{"compound": "t-zirconia", "system": "interstitial silver", "method": "r2SCAN meta-GGA", "remark": "this charge state isn't settled", "Q_Bader(Ag), q = +4 [e]": 1.05, "Q_Bader(Ag), q = +3 [e]": 1.06}
{"compound": "the reaction AlCl3* → AlCl2* + Cl* on Al/Ni-terminated NiAl(110) precovered with 7.5 Cl per nm²", "system": "0.94 nm² cell", "method": "harmonic transition-state theory on optB88-vdW//rev-vdW-DF2", "remark": "the same calculation in rev-vdW-DF2 missed its lab check on clean surfaces' barriers; the barrier may be too high, as the path starts above the reactants' lowest state; the saddle has no imaginary mode on a rigid slab; any barrier to entering the layer is left out; may be too fast, as any rise to the separated fragments isn't counted", "base-10 logarithm of the reaction probability per incident gas molecule at 300 °C, if not blocked by the layer": -8.4}
{"compound": "zinc-blende indium phosphide", "system": "indium-site platinum, charge state -1, free-carrier scattering neglected", "method": "HSE06 (partly with r²SCAN force constants) + T-matrix and Boltzmann transport", "remark": "the same calculation in r2SCAN missed its lab check on dopants that give free carriers; the defect's scattering is probably a little low; rough, as its electronic state depends on the k-points; the force constants are rough", "lattice thermal conductivity (LTC) with 1 × 10^17 defects/cm^3 at T = 300 K [W/(m K)]": 70.9, "phonon heat conductivity for 1 × 10¹⁸ defects per cubic centimetre at 300 K [W/(m K)]": 64.6, "κph (T = 300 K, n_def = 1 × 10¹⁹ cm⁻³) [W/(m K)]": 43.3, "phonon thermal conductivity at 300 K and a defect density of 1 × 10²⁰ cm⁻³ [W/(m K)]": 20.8, "lattice part of the thermal conductivity at 300 K with 1 × 10²¹ defects per cm³ [W/(m K)]": 8.52}
{"compound": "the reaction Al(Me-amd)(C2H5)* → Al(Me-amd)* + C2H5* on Al/Ir-terminated IrAl(110)", "system": "Me-amd: N,N'-dimethylacetamidinate", "method": "r²SCAN+rVV10//rev-vdW-DF2", "remark": "the same calculation in rev-vdW-DF2 missed its lab check; an earlier saddle may be higher", "Ea from the adsorbed reactant [eV]": 0.47}
{"compound": "surface formed by adsorbing 7.1 Cl per nm² on clean NiSi(010) (Miller indices in the Pnma cell whose shortest axis is b)", "system": "reaction Cl(g) → Cl(surface), cell area 1.13 nm²", "method": "r²SCAN+rVV10", "remark": "not checked against measurements; a rebuilt layer, which a real surface needn't reach; the starting surface has a lower form", "integral reaction energy at this coverage, averaged from zero coverage [eV]": -3.54}
{"compound": "freestanding Hf0.5Zr0.5O2 membrane with (111) faces and 5 cation layers, derived from the monoclinic P21/c polymorph", "system": "layered Hf/Zr ordering, 3 adsorbed NH3 per face, 49 Å² surface cell", "method": "r²SCAN+rVV10", "remark": "not checked against measurements; sensitive to the arrangement of H", "effective coordination number CN_eff for cation plane 1, starting from the termination with the higher vacuum level": 6.4, "effective coordination number CN_eff for cation plane 2, starting from the termination with the higher vacuum level": 6.6, "effective coordination number CN_eff for cation plane 3, starting from the termination with the higher vacuum level": 6.7, "effective coordination number CN_eff for cation plane 4, starting from the termination with the higher vacuum level": 6.7, "effective coordination number CN_eff for cation plane 5, starting from the termination with the higher vacuum level": 6.3}
{"compound": "amorphous SiO2 with 4.1 OH per nm²", "system": "C atom (in a molecule with no bond to the surface; bonded to H, C and 2 Co) of intact adsorbed dicobalt hexacarbonyl tert-butylacetylene, coverage 0.69 per nm²", "method": "r²SCAN+rVV10", "remark": "one small patch, and a learned potential made the glass; the surface is metastable, as it has a lower form", "C–H bond length [Å]": 1.08, "d_C-C [Å]": 1.35, "C–Co bond length [Å]": 1.94, "height z (z = 0 at the top heavy atom of the adsorbate-free surface) [Å]": -0.1}
{"compound": "O-site N dopant in amorphous InGaZnO (In/Ga/Zn = 1/2/1)", "system": "fourfold oxygen site, bonds before substitution 1.95 and 1.98 Å to Ga, 2.03 Å to Zn and 2.16 Å to In, εF at the CBM, ½N2 and ½O2 as references", "method": "HSE06 hybrid DFT", "remark": "a learned potential made the glass; not checked against measurements, and a related check on crystals missed; a single hole may be bound too weakly; one site in one model", "ΔEf (charge 0) [eV]": 4.83}
{"compound": "gaseous BH2Br⁻", "system": "doublet, anion of: bromoborane", "method": "ωB97X-D3(BJ)", "net atomic charge of boron in the Hirshfeld scheme [e]": -0.33, "Hirshfeld charge on each H atom [e]": -0.14, "net atomic charge of bromine in the Hirshfeld scheme [e]": -0.38, "Hirshfeld spin on B": 0.76, "Hirshfeld spin population ρ_spin of each H": 0.06, "Hirshfeld spin on Br": 0.12}
{"compound": "fourth transition state in the aqueous cleavage of the Si-N bond of Si(NH2)3-NH2 (a cluster model of silicon nitride) by water (helped by H3PO4)", "system": "3 further explicit waters, etchant at 1 mol/L, associative path; at this point: Si-N breaks", "method": "ωB97M-V/SMD//B3LYP-D4", "Si–N(leaving group) Wiberg bond index": 0.05, "IAO partial charge of the central Si [e]": 1.82, "IAO charge q(N) of the leaving atom [e]": -0.87}
{"compound": "isolated S⁰–Pb⁰ atom pair", "system": "lowest state found, referenced to the free atoms", "method": "scalar-relativistic CCSD(T)", "remark": "not checked against measurements; lacks spin-orbit coupling, which matters here", "interatomic potential energy U(r) at r = 1.6 Å [eV]": 9.014, "interatomic potential energy U(r) at r = 1.8 Å [eV]": 0.378, "interatomic potential energy U(r) at r = 2 Å [eV]": -3.273, "interatomic potential energy U(r) at r = 2.2 Å [eV]": -4.460}
{"compound": "Al-doped rutile TiO2 with 2 Al replacing Ti and 1 O vacancy per 16 formula units", "system": "lowest-energy configuration found, (101) film strained 50% of the way to the RuO2 lattice, space group P1, ideal rutile axes", "method": "DFT (PBEsol)", "remark": "not checked against measurements; the rutile cell can't hold a distortion that may lower it; for one orientation of the dopants; the cell is polar, so this may be a frozen ferroelectric's response; undoped rutile TiO2 comes out much too soft; includes local shifts around the defects", "ionic polarization calculated from formal charges [μC/cm²]": 8.9}